DFT results

Crystal; Space group; System; Functional; Remark; Result
wurtzite GaN; P63mc; As on N's site, in the growth that favours it most; r2SCAN with HSE06 band edges; -; defect formation enthalpy with the Fermi energy at midgap 3.08 eV
La5FePb3; P63/mcm; -; r2SCAN with spin–orbit coupling; -; "anisotropy constant K 0.045 MJ/m³; E_MCA 0.082 meV per magnetic atom"
Ge₃Ir₂RuSc₃; Amm2, no. 38; -; r²SCAN; -; "absolute value of the nuclear quadrupole coupling constant of iridium 323 MHz; highest Ir NQR frequency 165 MHz"
Ba₂C₂F₃O₆Y; Pbcn, no. 60; Ba_Y defect, under the most favorable growth conditions for the defect; r2SCAN with HSE06 band edges; further charges may be stable; defect formation enthalpy with the Fermi energy at midgap -0.52 eV
Mn₂SnTi₂; Cmmm, no. 65; -; r2SCAN with spin–orbit coupling; -; "Mn orbital magnetic moment (spin quantization axis along b) 0.008 μ_B; Sn orbital magnetic moment (spin quantization axis along b) -0.008 μ_B; m_orb(Ti) for M ∥ a -0.022 μ_B; m_orb(Mn) for M ∥ a 0.009 μ_B"
BrCu₂HgI₃; Cm, no. 8; -; r2SCAN+rVV10; -; "main component Vzz of the EFG tensor at Hg 7.19 ×10²¹ V/m²; η of the EFG at Hg 0.12"
MgPd₄Sn₃Sr₂; P4̄m2, no. 115; -; r²SCAN; -; "shear modulus 11.3 GPa; Young's modulus 32.4 GPa; universal anisotropy factor AU 1.5"
FeGaNb; Imma, no. 74; -; r2SCAN with spin–orbit coupling; -; "anisotropy constant K 0.55 MJ/m³; E_MCA 0.15 meV per magnetic atom; μ₀H_K 2.2 T; magnetic hardness parameter √(K/(μ₀M_s²)) 1.32; theoretical limit of the magnetic energy product (BH)_max 79 kJ/m³"
Ba2NdSbO6; R-3; Nd vacancy, in the growth that favours it most; r2SCAN with HSE06 band edges; -; "formation energy (charge +3, Fermi level at VBM) 1.11 eV; formation energy (charge +2, Fermi level at VBM) 1.80 eV"
B₄Cr₃Mn₃; Amm2, no. 38; -; r2SCAN with spin–orbit coupling; -; "anisotropy constant K 0.078 MJ/m³; E_MCA 0.014 meV per magnetic atom; μ₀H_K 0.21 T; magnetic hardness parameter √(K/(μ₀M_s²)) 0.34; theoretical limit of the magnetic energy product (BH)_max 119 kJ/m³"
CrMn5; Cmmm; -; r2SCAN with spin–orbit coupling; -; "orbital moment of Cr for c-axis magnetisation -0.016 μ_B; m_orb(Cr) for M ∥ a -0.017 μ_B"
NaPr2IrO6; P21/c; -; r²SCAN; -; "main component Vzz of the EFG tensor at Ir 28.7 ×10²¹ V/m²; η of the EFG at Ir 0.13"
Tl2MgPaSe4; P2/m; -; r2SCAN+rVV10; -; "main component Vzz of the EFG tensor at Mg 0.36 ×10²¹ V/m²; η of the EFG at Mg 0.84; absolute value of the nuclear quadrupole coupling constant of magnesium 1.72 MHz; highest Mg NQR frequency 0.468 MHz"
In₀.₅Al₀.₄₃₇₅Ga₀.₀₆₂₅P/zinc selenide heterojunction, pseudomorphic on Ge(110); -; -; HSE06 with spin–orbit coupling; this method failed a lab check: barrier for electrons; ΔEc (ZnSe relative to In₀.₅Al₀.₄₃₇₅Ga₀.₀₆₂₅P) -0.151 eV
F₈HgPd₂Rb; P1̄, no. 2; -; r²SCAN; -; "main component Vzz of the EFG tensor at Hg 18.7 ×10²¹ V/m²; η of the EFG at Hg 0.71"
GeRhV; P4/nmm, no. 129; -; r2SCAN with spin–orbit coupling; -; "anisotropy constant K -0.36 MJ/m³; E_MCA -0.097 meV per magnetic atom"
AuGa₄La₂Pt₃; P4̄m2, no. 115; -; r²SCAN; -; "main component Vzz of the EFG tensor at Au 6.82 ×10²¹ V/m²; η of the EFG at Au 0.00"
bilayer with antimonene on top of BiClTe; -; -; r2SCAN+rVV10; -; interface dipole potential step 0.014 eV
B₅O₁₂Tm₃; Pmna, no. 53; C_O defect, Wyckoff site 4g, x = 0.25, y = 0.34, z = 0.25; r2SCAN with HSE06 band edges; further charges may be stable; "ZPL energy for electron capture by the +1 charge state 4.47 eV; lattice reorganization energy λ (e⁻ capture, initial q = +1) 2.23 eV; avg. phonon energy (e⁻ capture at q = +1) 64 meV; Huang–Rhys factor S (lower bound, electron capture, q = +1) 34.8; classical nonradiative multiphonon (NMP) barrier for electron capture in charge state +1 0.56 eV; photoluminescence peak energy for radiative recombination of a conduction-band electron with the defect in charge state +1 2.24 eV"
Ga₃SnY₄; Imm2, no. 44; -; r²SCAN; -; "main component Vzz of the EFG tensor at Sn -10.5 ×10²¹ V/m²; η of the EFG at Sn 0.22"
Co₆MgZr₅; Immm, no. 71; -; r2SCAN with spin–orbit coupling; -; "anisotropy constant K 0.014 MJ/m³; E_MCA 0.0028 meV per magnetic atom"
H₆LiMn₃O₂₄Se₈; R3̄, no. 148; -; r2SCAN with spin–orbit coupling; -; "orbital moment of Mn for c-axis magnetisation -0.013 μ_B; m_orb(Mn) for M ∥ a -0.007 μ_B"
witherite (BaCO₃); Pnma, no. 62; Baᵢ defect, under the most favorable growth conditions for the defect; r2SCAN with HSE06 band edges; further charges may be stable; defect formation enthalpy with the Fermi energy at midgap 2.47 eV
C₃H₃KO₃; P2₁/c, no. 14; negative charge carriers (e⁻); HSE06 with spin–orbit coupling; -; "thermopower at 900 K for a doping level of 1e+18 cm⁻³ -754 μV K⁻¹; thermopower at 900 K for a doping level of 1e+19 cm⁻³ -556 μV K⁻¹; thermopower at 900 K for a doping level of 1e+20 cm⁻³ -358 μV K⁻¹; thermopower at 900 K for a doping level of 1e+21 cm⁻³ -166 μV K⁻¹"
BaLaCuRuO6; I-4; -; r²SCAN; -; "Néel transition temperature 45 K; molecular-field ordering temperature 105 K; magnon bandwidth W 80 meV"
O₄SnSr₂; Cmce, no. 64; Oᵢ defect, under the most favorable growth conditions for the defect; r2SCAN with HSE06 band edges; further charges may be stable; "formation energy (charge +2, Fermi level at VBM) 0.58 eV; formation energy (charge +1, Fermi level at VBM) 0.60 eV"
GaInO₄Zn; R3m, no. 160; Zn-site vanadium; r2SCAN with HSE06 band edges; further charges may be stable; "classical nonradiative hole-trapping barrier (defect charge +2 before capture) 0.18 eV; PL band maximum ħω_max for radiative capture of a VBM hole in charge state +2 0.88 eV"
amorphous Si₀.₄₂La₀.₃₄Al₀.₂₄O₁.₇₁; -; -; r2SCAN+U with HSE06's shift; a learned potential made the glass; "calculated Tauc band gap 6.135 eV; index of refraction (n) for 633 nm light 1.742"
Cl₂Cs; I4/mmm, no. 139; -; r2SCAN+rVV10 shifted to the HSE06 gap; -; Abbe value 6.2
Mn₃Nb₂Ru; C2, no. 5; -; r²SCAN; -; "Nb 4d orbital occupancy per atom 4.3; centre of gravity of the occupied Nb 4d states with respect to the Fermi energy -2.05 eV; Mn 3d orbital occupancy per atom 5.6; centre of gravity of the occupied Mn 3d states with respect to the Fermi energy -2.80 eV; Ru 4d orbital occupancy per atom 7.4; centre of gravity of the occupied Ru 4d states with respect to the Fermi energy -2.92 eV"
Ir₂NZr₄; Fd3̄m, no. 227; Ir-193 Mossbauer data; r²SCAN; -; "ΔEQ(Ir) 1.58 mm/s; main component Vzz of the EFG tensor at Ir 10.2 ×10²¹ V/m²; η of the EFG at Ir 0.00"
tetragonal PZT 50/50 (110) [perovskite (100)]/cubic magnesium sulfide (100) interface; -; -; r2SCAN+rVV10 with HSE06 band edges; this method missed its lab check; ΔEc (Pb₂ZrTiO₆ relative to MgS) -1.49 eV